Computed values

| compound | case | functional | remark | result |
|---|---|---|---|---|
| the reaction Rh(C2H4)(Cp)* → Rh(Cp)* + C2H4* on Rh(211) | - | optB88-vdW//rev-vdW-DF2 | the same calculation in rev-vdW-DF2 missed its lab check | activation energy (E_a) relative to the adsorbed reactant state 0.32 eV |
| loss of one H atom from adsorbed BHCl2 to the Ru(0001) surface, leaving BCl2* and H* | - | rev-vdW-DF2 | this method missed its lab check | activation energy (E_a) relative to the adsorbed reactant state 0.17 eV; TS energy vs. gas-phase reactant -1.98 eV |
| loss of one O atom from adsorbed CF3C(O)CC(O)CF(O)O to the Cu(111) surface, leaving CF3C(O)CC(O)CFO* and O* | - | RPBE//rev-vdW-DF2 | - | activation energy (E_a) relative to the adsorbed reactant state 0.09 eV |
| the reaction Al(CH3CH(CH2)CH3)2* → Al(CH3CH(CH2)CH3)* + CH3CH(CH2)CH3* on Al-terminated RuAl(100) | - | r2SCAN+rVV10//rev-vdW-DF2 | the same calculation in rev-vdW-DF2 missed its lab check | activation energy (E_a) relative to the adsorbed reactant state 0.89 eV |
| reaction PH* → H* + P* on Ni/Si-terminated NiSi(010) (axes b < a < c) | - | RPBE//rev-vdW-DF2 | - | activation energy (E_a) relative to the adsorbed reactant state 0.17 eV |
| HCO* -> CO* + H* on γ-TiAl(110) with Al termination | - | RPBE//rev-vdW-DF2 | - | activation energy (E_a) relative to the adsorbed reactant state 0.39 eV |
| the reaction SiClF3* → SiClF2* + F* on Si-terminated Mo3Si(110) | - | r2SCAN+rVV10//rev-vdW-DF2 | the same calculation in rev-vdW-DF2 missed its lab check | activation energy (E_a) relative to the adsorbed reactant state 0.77 eV; TS energy vs. gas-phase reactant 0.43 eV |
| SiCl2CH3(a) → SiClCH3(a) + Cl(a) on the Si-terminated (10-12) face of NbSi2 | - | RPBE//rev-vdW-DF2 | - | activation energy (E_a) relative to the adsorbed reactant state 0.32 eV |
| the reaction CNH* → CN* + H* on Si/Ti-terminated Ti5Si3(0001) | - | r2SCAN+rVV10//rev-vdW-DF2 | the same calculation in rev-vdW-DF2 missed its lab check; run without spin, with rev-vdW-DF2's change with spin added; the program warned about an electronic state | activation energy (E_a) relative to the adsorbed reactant state 1.04 eV |
| SiHCl3* → SiCl3* + H* on the Si/Ti-terminated C54-TiSi2(131) surface (lattice parameters a < b < c) | - | r2SCAN+rVV10//rev-vdW-DF2 | the same calculation in rev-vdW-DF2 missed its lab check; further bonds break past the saddle | activation energy (E_a) relative to the adsorbed reactant state 0.27 eV; TS energy vs. gas-phase reactant -0.73 eV |
| surface reaction CpH(ads) → Cp(ads) + H(ads) on NiAl(110) with Al/Ni termination | - | RPBE//rev-vdW-DF2 | the reactant is unbound in this method, so this means little | activation energy (E_a) relative to the adsorbed reactant state 0.48 eV |
| the reaction Al(Me-amd)(CH3)* → Al(Me-amd)* + CH3* on Ni(111) | Me-amd: N,N'-dimethylacetamidinate | rev-vdW-DF2 | this method missed its lab check | activation energy (E_a) relative to the adsorbed reactant state 0.40 eV |
| loss of one O atom from adsorbed CCO to the Mo(321) surface, leaving C2* and O* | - | rev-vdW-DF2 | this method missed its lab check | activation energy (E_a) relative to the adsorbed reactant state 0.27 eV |
| Al(CH3CH(CH2)CH3)Br2* → AlBr2* + CH3CH(CH2)CH3* on the Al-terminated Al3Ta(110) surface | - | r2SCAN+rVV10//rev-vdW-DF2 | the same calculation in rev-vdW-DF2 missed its lab check; the top lies below the separated reactants or products | activation energy (E_a) relative to the adsorbed reactant state 0.53 eV; TS energy vs. gas-phase reactant -1.80 eV |
| CH3CCH* → CH2CCH* + H* on N/Ti-terminated TiN(100) | - | optB88-vdW//rev-vdW-DF2 | the same calculation in rev-vdW-DF2 missed its lab check | activation energy (E_a) relative to the adsorbed reactant state 1.04 eV; TS energy vs. gas-phase reactant 0.43 eV |
| the reaction CH3CHCHC* → CH2CHCHC* + H* on Ir(211) | - | r2SCAN+rVV10//rev-vdW-DF2 | the same calculation in rev-vdW-DF2 missed its lab check | activation energy (E_a) relative to the adsorbed reactant state 0.47 eV |
| reaction Co(Cp)* → Co* + (Cp)* on Co/Si-terminated CoSi(100) | - | rev-vdW-DF2 | this method missed its lab check; a much lower path may exist; DFT didn't follow the whole path | activation energy (E_a) relative to the adsorbed reactant state 2.23 eV |
| reaction Sc(CH3NC(CH3)NCH2)Cp2* → ScCp2* + CH3NC(CH3)NCH2* on Al/Sc-terminated Al3Sc(111) | - | RPBE//rev-vdW-DF2 | the barrier may be far too high, as the path may not begin at the reactant's lowest pose | activation energy (E_a) relative to the adsorbed reactant state 1.15 eV |
| MoO2(NH)Cl* → MoO2(NH)* + Cl* on the Mo/N-terminated β-Mo2N(001) surface | - | rev-vdW-DF2 | this method missed its lab check; the program warned about an electronic state | activation energy (E_a) relative to the adsorbed reactant state 0.22 eV |
| the reaction N2H4* → 2 NH2* on W(110) | - | optB88-vdW//rev-vdW-DF2 | the same calculation in rev-vdW-DF2 missed its lab check | activation energy (E_a) relative to the adsorbed reactant state 0.21 eV; TS energy vs. gas-phase reactant -1.59 eV |
| CH3CH(CH3)NCHCNC(CH3)CH3(a) → CH3CH(CH3)NCHCNC(CH2)CH3(a) + H(a) on the Si-terminated (111) face of NiSi2 | - | r2SCAN+rVV10//rev-vdW-DF2 | the same calculation in rev-vdW-DF2 missed its lab check | activation energy (E_a) relative to the adsorbed reactant state 0.80 eV |
| Al(N(CH3)2)Cl2* → AlCl2* + N(CH3)2* on IrAl(110) (mixed Al/Ir termination) | - | r2SCAN+rVV10//rev-vdW-DF2 | the same calculation in rev-vdW-DF2 missed its lab check | activation energy (E_a) relative to the adsorbed reactant state 0.83 eV; TS energy vs. gas-phase reactant -2.00 eV |
| the reaction CH3C(CH)NCH* → CH2C(CH)NCH* + H* on Si-terminated CoSi2(111) | - | RPBE//rev-vdW-DF2 | - | activation energy (E_a) relative to the adsorbed reactant state 1.21 eV |
| reaction Si3H8* → SiH3SiH2* + SiH3* on Si-terminated tetragonal MoSi2(112) precovered with 16.9 Si per nm² | slab area 1.24 × 10⁻¹⁴ cm² per cell | r2SCAN+rVV10//rev-vdW-DF2 | the same calculation in rev-vdW-DF2 missed its lab check on clean surfaces' barriers; the surface itself rearranges; the layer rearranges into a lower form than its reference; the layer has a lower arrangement that the search missed; counts from the reactant's rearranged layer | activation energy (E_a) relative to the adsorbed reactant state 0.72 eV; E_a of the reverse step, with the products adsorbed apart as the reference 2.34 eV |